{"formula": "ordered Mg0.75Cd0.25Te", "sg": "P-43m", "case": "phosphorus replacing tellurium, an ordered alloy", "xc": "DFT-HSE06", "remark": "spin-orbit coupling matters here, and is left out; the host's gap may be too narrow; not checked against measurements", "(+/-) thermodynamic transition level above the valence band edge [eV]": 0.54, "(+/-) thermodynamic transition level below the conduction band edge [eV]": 2.22}
{"formula": "alpha-GeSe", "sg": "Pnma", "case": "interstitial C", "xc": "DD-RSH-CAM", "remark": "a lower state may be missing; not converged with the cell's size; a charge may not be stable; this method missed its lab check", "(+/0) thermodynamic transition level above the valence band edge [eV]": 0.38}
{"formula": "α-quartz silica", "sg": "P3221", "case": "oxygen vacancy defect adjacent to carbon replacing silicon, net spin 1 μB at charge +1 and 0 μB at charge 0, in a metastable form at charge +1", "xc": "DD-r²SCAN", "remark": "one charge is never the lowest (negative U)", "(+/0) thermodynamic transition level above the valence band edge [eV]": 5.10, "(+/0) thermodynamic transition level below the conduction band edge [eV]": 5.48}
{"formula": "monoclinic gallium oxide", "case": "silicon replacing gallium adjacent to beryllium replacing gallium, in its lowest form at each charge", "xc": "DFT-HSE06", "remark": "its two charges lie on unlike sites or axes; not checked against measurements", "(+/0) thermodynamic transition level above the valence band edge [eV]": 0.84, "pressure coefficient of the (+1/0) charge transition level with respect to the valence band edge [meV/GPa]": -11, "pressure coefficient of the depth of the (+1/0) charge transition level below the conduction band edge [meV/GPa]": 58}
{"formula": "additional germanium atom in an amorphous Si-rich SiN:H matrix with 13 atomic percent hydrogen", "case": "mean over cells' lowest sites", "xc": "DFT-r2SCAN", "remark": "not checked against measurements; the glass is a bond-switching model", "(2+/0) thermodynamic transition level above the valence band edge [eV]": 0.06}
{"formula": "ordered Mg0.125Zn0.875Se", "sg": "F-43m", "case": "silver replacing zinc, an ordered alloy, on the 4b site with 4 Se neighbours at a mean 2.47 Å", "xc": "DD-RSH-CAM", "remark": "less sure for a partly filled d or f shell; this method missed its lab check", "(0/-) thermodynamic transition level above the valence band edge [eV]": 0.79, "(0/-) thermodynamic transition level below the conduction band edge [eV]": 2.41}
{"formula": "α-gallium nitride", "case": "gallium vacancy defect adjacent to calcium replacing gallium, net spin 0 μB at charge 0 and 1 μB at charge -1", "xc": "HISS", "remark": "this method missed its lab check", "(0/-) thermodynamic transition level above the valence band edge [eV]": 2.05, "(0/-) thermodynamic transition level below the conduction band edge [eV]": 2.01}
{"formula": "Mo-site Ni paired with a neighbouring S vacancy in free-standing ML 2H-MoS2", "xc": "r²SCAN+rVV10", "remark": "such values missed their lab check", "(+/0) thermodynamic transition level above the valence band edge [eV]": 0.18, "(+/0) thermodynamic transition level below the conduction band edge [eV]": 1.59, "absolute (+1/0) transition level (vacuum level = 0) [eV]": -5.98, "(0/-) thermodynamic transition level above the valence band edge [eV]": 1.38, "(0/-) thermodynamic transition level below the conduction band edge [eV]": 0.39, "absolute (0/-1) transition level (vacuum level = 0) [eV]": -4.78}
{"formula": "ZrSiO4", "sg": "I41/amd", "case": "interstitial Mo", "xc": "r²SCAN with HSE06 band edges", "remark": "a lower state may be missing; less sure for a partly filled d or f shell; an unsure finite-size correction; the host's gap may be too narrow", "(6+/5+) thermodynamic transition level above the valence band edge [eV]": 0.73, "(6+/5+) thermodynamic transition level below the conduction band edge [eV]": 5.72, "(5+/3+) thermodynamic transition level above the valence band edge [eV]": 2.08, "(5+/3+) thermodynamic transition level below the conduction band edge [eV]": 4.37, "(3+/2+) thermodynamic transition level above the valence band edge [eV]": 2.87, "(3+/2+) thermodynamic transition level below the conduction band edge [eV]": 3.58}
{"formula": "HfSiO4", "sg": "I41/amd", "case": "Mn on Hf's site, net spin 5 μB at charge +2 and 4 μB at charge +1", "xc": "DFT-HSE06", "remark": "the spin is unsure", "(2+/+) thermodynamic transition level above the valence band edge [eV]": 0.28, "(2+/+) thermodynamic transition level below the conduction band edge [eV]": 6.96}
{"formula": "ferroelectric orthorhombic hafnium oxide", "case": "indium replacing hafnium, net spin 1 μB at charge -2 and 0 μB at charge -3", "xc": "DFT-HSE06", "remark": "one charge is never the lowest (negative U); the same atoms are lower as another defect", "(2-/3-) thermodynamic transition level above the valence band edge [eV]": 5.27, "(2-/3-) thermodynamic transition level below the conduction band edge [eV]": 0.82}
{"formula": "4H-silicon carbide", "sg": "P63mc", "case": "interstitial carbon adjacent to sulfur replacing carbon, on the hexagonal site of C, net spin 0 μB at charge +2 and 1 μB at charge +1", "xc": "DFT-HSE06", "remark": "it has rearranged away from the named sites; the pair isn't bound at some charges", "(2+/+) thermodynamic transition level above the valence band edge [eV]": 1.26, "(2+/+) thermodynamic transition level below the conduction band edge [eV]": 1.88}
{"formula": "alpha-alumina", "case": "silicon replacing aluminum adjacent to silicon replacing aluminum, in its lowest form at each charge", "xc": "DFT-HSE06", "remark": "the pair may not be bound; not checked against measurements", "(2+/2-) thermodynamic transition level above the valence band edge [eV]": 6.45, "pressure coefficient of the (+2/-2) charge transition level with respect to the valence band edge [meV/GPa]": 40, "pressure coefficient of the depth of the (+2/-2) charge transition level below the conduction band edge [meV/GPa]": 11}
{"formula": "ordered Ga0.5Al0.5Sb", "sg": "P-4m2", "case": "copper replacing aluminum, an ordered alloy", "xc": "DD-RSH-CAM", "remark": "spin-orbit coupling matters here, and is left out; may be too deep; less sure for a partly filled d or f shell; a charge may not be stable; this method missed its lab check", "(-/2-) thermodynamic transition level above the valence band edge [eV]": 0.49, "(-/2-) thermodynamic transition level below the conduction band edge [eV]": 0.68}
{"formula": "ordered In0.125Al0.875N", "sg": "Cm", "case": "gold replacing indium, an ordered alloy", "xc": "DFT-HSE06", "remark": "spin-orbit coupling matters here, and is left out; less sure for a partly filled d or f shell; the host's gap may be too narrow", "(+/0) thermodynamic transition level above the valence band edge [eV]": 1.23, "(+/0) thermodynamic transition level below the conduction band edge [eV]": 3.31, "(0/-) thermodynamic transition level above the valence band edge [eV]": 2.01, "(0/-) thermodynamic transition level below the conduction band edge [eV]": 2.53, "(-/2-) thermodynamic transition level above the valence band edge [eV]": 2.68, "(-/2-) thermodynamic transition level below the conduction band edge [eV]": 1.86}
{"formula": "C", "sg": "Fd-3m", "case": "N on C's site next to a vacancy of C, net spin 1 μB at charge 0 and 2 μB at charge -1", "xc": "HISS", "remark": "may be a broken-symmetry spin state; this method missed its lab check", "(0/-) thermodynamic transition level above the valence band edge [eV]": 3.10, "(0/-) thermodynamic transition level below the conduction band edge [eV]": 2.92}
{"formula": "sphalerite-type cadmium telluride", "case": "titanium replacing cadmium", "xc": "DFT-HSE06", "remark": "spin-orbit coupling matters here, and is left out; less sure for a partly filled d or f shell; this method missed its lab check", "(+/0) thermodynamic transition level above the valence band edge [eV]": 0.71, "(+/0) thermodynamic transition level below the conduction band edge [eV]": 0.87}
{"formula": "zinc-blende GaAs", "sg": "F-43m", "case": "Ni on Ga's site, in its lowest form at each charge", "xc": "DFT-r2SCAN", "(0/-) thermodynamic transition level above the valence band edge [eV]": 0.32, "pressure coefficient of the (0/-1) charge transition level with respect to the valence band edge [meV/GPa]": 5, "pressure coefficient of the depth of the (0/-1) charge transition level below the conduction band edge [meV/GPa]": 105, "experiment": "GaAs (F-43m): defect level above the valence band 0.21 eV (for Ni, acceptor, deep)"}
{"formula": "PbZrO3", "sg": "Pbam", "case": "Ag on Zr's site", "xc": "DFT-HSE06", "remark": "less sure for a partly filled d or f shell; the host's gap is unsure", "(-/2-) thermodynamic transition level above the valence band edge [eV]": 0.74, "(-/2-) thermodynamic transition level below the conduction band edge [eV]": 3.19, "(2-/3-) thermodynamic transition level above the valence band edge [eV]": 0.99, "(2-/3-) thermodynamic transition level below the conduction band edge [eV]": 2.94}
{"formula": "LiNbO3-type lithium tantalate", "case": "scandium replacing tantalum", "xc": "DFT-HSE06", "remark": "less sure for a partly filled d or f shell; a charge may not be stable; the host's gap is unsure", "(4+/3+) thermodynamic transition level above the valence band edge [eV]": 0.11, "(4+/3+) thermodynamic transition level below the conduction band edge [eV]": 5.31}
{"formula": "tetragonal germanium dioxide", "case": "nickel replacing germanium", "xc": "DD-RSH-CAM", "remark": "less sure for a partly filled d or f shell; the host's gap may be too wide; this method missed its lab check", "(2+/+) thermodynamic transition level above the valence band edge [eV]": 0.65, "(2+/+) thermodynamic transition level below the conduction band edge [eV]": 4.55, "(+/-) thermodynamic transition level above the valence band edge [eV]": 1.02, "(+/-) thermodynamic transition level below the conduction band edge [eV]": 4.17, "(-/2-) thermodynamic transition level above the valence band edge [eV]": 2.83, "(-/2-) thermodynamic transition level below the conduction band edge [eV]": 2.37}
{"formula": "HfZrO4", "sg": "Pc", "case": "Ta on Hf's site next to a vacancy of O, an ordered alloy, in its lowest form at each charge", "xc": "DFT-HSE06", "remark": "its two charges lie on unlike sites or axes; not checked against measurements", "(3+/+) thermodynamic transition level above the valence band edge [eV]": 3.55, "pressure coefficient of the (+3/+1) charge transition level with respect to the valence band edge [meV/GPa]": -17, "pressure coefficient of the depth of the (+3/+1) charge transition level below the conduction band edge [meV/GPa]": 28}
{"formula": "wurtzite BeO", "sg": "P63mc", "case": "vacancy of O, net spin 1 μB at charge -1 and 0 μB at charge -2", "xc": "DFT-r2SCAN", "remark": "one charge is never the lowest (negative U); this method missed its lab check", "(-/2-) thermodynamic transition level above the valence band edge [eV]": 7.58, "(-/2-) thermodynamic transition level below the conduction band edge [eV]": 0.98}
{"formula": "sphalerite zinc telluride", "case": "zinc vacancy defect adjacent to a zinc vacancy defect, in its lowest form at each charge", "xc": "DFT-r2SCAN", "remark": "the pair may not be bound; not checked against measurements", "(3-/4-) thermodynamic transition level above the valence band edge [eV]": 1.46, "pressure coefficient of the (-3/-4) charge transition level with respect to the valence band edge [meV/GPa]": 16, "pressure coefficient of the depth of the (-3/-4) charge transition level below the conduction band edge [meV/GPa]": 85}